DFT results

Compound; System; Functional; Result
the reactant complex of the gas-phase ligand exchange MoH2Cp2 + Al(CH3)3 → MoH(CH3)Cp2 + AlH(CH3)2; singlet; ωB97X-D3(BJ); "entropy relative to the separated reactants at 298 K and 1 bar -185.6 J/(mol K); r(Mo–Al) for the extra bond linking the two reactants 3.05 angstrom; Mo-Al Mayer bond order (extra bond between the reactants) 0.31; sum of Hirshfeld charges on the atoms of the first reactant 0.37 e"
intermediate of the gas-phase silylation Rh(C2H4)2(acac) + SiH4 → Rh(C2H4)2(SiH3) + Hacac; "singlet, whose only reacting bonds are the old Rh-O and the new Rh-Si; Hacac: acetylacetone (enol), acac: acetylacetonate"; ωB97X-D3(BJ); "entropy relative to the separated reactants at 298 K and 1 bar -131.4 J/(mol K); r(Rh–H) for the extra bond linking the two reactants 1.54 angstrom; Rh-H Mayer bond order (extra bond between the reactants) 0.78; sum of Hirshfeld charges on the atoms of the first reactant 0.18 e"
prereaction complex for the ligand exchange MoOCl3(g) + AlH(CH3)2(g) → MoH(O)Cl2(g) + Al(CH3)2Cl(g); calculated as a doublet; ωB97X-D3(BJ); "entropy relative to the separated reactants at 298 K and 1 bar -193.9 J/(mol K); r(Mo–Al) for the extra bond linking the two reactants 2.77 angstrom; Mo-Al Mayer bond order (extra bond between the reactants) 0.22; r(O–Al) for the extra bond linking the two reactants 1.93 angstrom; O-Al Mayer bond order (extra bond between the reactants) 0.53; sum of Hirshfeld charges on the atoms of the first reactant -0.07 e"
product complex of the gas-phase protolysis CoCp2 + HCl → CoCpCl + CpH; calculated as a doublet; ωB97X-D3(BJ); "entropy relative to the separated reactants at 298 K and 1 bar -132.3 J/(mol K); sum of Hirshfeld charges on the atoms of the first reactant 0.26 e; total spin population on the atoms of the first reactant 0.97"
reactant complex of the gas-phase reaction Hf(CH3)2Cp2 + HOSiH2OSiH2OH → Hf(OSiH2OSiH2OH)(CH3)Cp2 + CH4; "singlet; second reactant: a molecular model of a pair of neighbouring silanols; surface modeled: silica"; ωB97X-D3(BJ); "entropy relative to the separated reactants at 298 K and 1 bar -190.3 J/(mol K); sum of Hirshfeld charges on the atoms of the first reactant 0.05 e"
product adduct in the gas-phase ligand-exchange reaction of MoOCl4 with AlH(CH3)2 to give MoH(O)Cl3 and Al(CH3)2Cl; in the singlet electronic state; ωB97X-D3(BJ); "entropy relative to the separated reactants at 298 K and 1 bar -166.5 J/(mol K); r(Cl–Al) for the extra bond linking the two reactants 2.34 angstrom; Cl-Al Mayer bond order (extra bond between the reactants) 0.51; sum of Hirshfeld charges on the atoms of the first reactant 0.01 e"
prereaction complex for the ligand exchange AlCl3(g) + Al(CH3)3(g) → Al(CH3)Cl2(g) + Al(CH3)2Cl(g); in the singlet electronic state; ωB97X-D3(BJ); "entropy relative to the separated reactants at 298 K and 1 bar -147.5 J/(mol K); sum of Hirshfeld charges on the atoms of the first reactant -0.32 e"
exit-channel complex of the gas-phase NbBr5 + CH3 → NbBr4 + CH3Br abstraction; calculated as a doublet; ωB97X-D3(BJ); "entropy relative to the separated reactants at 298 K and 1 bar -117.1 J/(mol K); sum of Hirshfeld charges on the atoms of the first reactant -0.12 e; total spin population on the atoms of the first reactant 0.99"
reactant-side complex in the vapor-phase reaction between Si(CH3)3(OCH3) and Si(OH)(CH3)(OSiH3)2 (product Si(CH3)(OSiH3)2(OSi(CH3)3), byproduct CH3OH); "singlet; second reactant: a molecular model of a silanol beside a methyl; surface modeled: a low-k organosilicate"; ωB97X-D3(BJ); "entropy relative to the separated reactants at 298 K and 1 bar -194.9 J/(mol K); sum of Hirshfeld charges on the atoms of the first reactant 0.12 e"
the product complex of the gas-phase ligand exchange Hf(N(CH3)2)4 + AlH3 → HfH(N(CH3)2)3 + AlH2(N(CH3)2); singlet; ωB97X-D3(BJ); "entropy relative to the separated reactants at 298 K and 1 bar -181.6 J/(mol K); r(N–Al) for the extra bond linking the two reactants 1.92 angstrom; N-Al Mayer bond order (extra bond between the reactants) 0.65; sum of Hirshfeld charges on the atoms of the first reactant 0.23 e"
the reactant complex of the gas-phase reaction CoCp(CO) + SiH3NHSiH3 → CoH(N(SiH3)2)Cp(CO); "triplet; second reactant: a molecular model of an imide bridge; surface modeled: silicon nitride"; ωB97X-D3(BJ); "entropy relative to the separated reactants at 298 K and 1 bar -173.7 J/(mol K); r(Co–Si) for the extra bond linking the two reactants 2.60 angstrom; Co-Si Mayer bond order (extra bond between the reactants) 0.23; r(Co–H) for the extra bond linking the two reactants 1.95 angstrom; Co-H Mayer bond order (extra bond between the reactants) 0.17; sum of Hirshfeld charges on the atoms of the first reactant -0.13 e"
an intermediate of the gas-phase ligand exchange TiBr4 + AlH(CH3)2 → TiHBr3 + Al(CH3)2Br; singlet, with both the old and the new bonds; ωB97X-D3(BJ); "entropy relative to the separated reactants at 298 K and 1 bar -156.1 J/(mol K); r(Ti–Al) for the extra bond linking the two reactants 3.05 angstrom; Ti-Al Mayer bond order (extra bond between the reactants) 0.21; sum of Hirshfeld charges on the atoms of the first reactant 0.02 e"
prereaction complex for the ligand exchange IrH(CO)4(g) + AlCl3(g) → IrCl(CO)4(g) + AlHCl2(g); in the singlet electronic state; ωB97X-D3(BJ); "entropy relative to the separated reactants at 298 K and 1 bar -165.0 J/(mol K); r(Ir–Al) for the extra bond linking the two reactants 2.64 angstrom; Ir-Al Mayer bond order (extra bond between the reactants) 0.32; sum of Hirshfeld charges on the atoms of the first reactant 0.50 e"
prereaction complex for the ligand exchange ReCl5(g) + Si2H6(g) → ReHCl4(g) + SiH3SiH2Cl(g); 2S+1 = 3; ωB97X-D3(BJ) (ωB97X-V for some structures); entropy relative to the separated reactants at 298 K and 1 bar -141.2 J/(mol K)
the reactant complex of the gas-phase reaction Mo(MeCp)(CO)(NO) + Si(OH)(NH2)3 → MoH(OSi(NH2)3)(MeCp)(CO)(NO); "singlet; second reactant: a molecular model of a silanol on nitride; surface modeled: silicon nitride"; ωB97X-D3(BJ); "entropy relative to the separated reactants at 298 K and 1 bar -204.1 J/(mol K); r(Mo–N) for the extra bond linking the two reactants 2.24 angstrom; Mo-N Mayer bond order (extra bond between the reactants) 0.44; sum of Hirshfeld charges on the atoms of the first reactant -0.15 e"
AlF3···SiH3N(CH3)2 reactant complex on the gas-phase ligand-exchange pathway to Al(N(CH3)2)F2 + SiH3F; in the singlet electronic state; ωB97X-D3(BJ); "entropy relative to the separated reactants at 298 K and 1 bar -167.5 J/(mol K); sum of Hirshfeld charges on the atoms of the first reactant -0.38 e"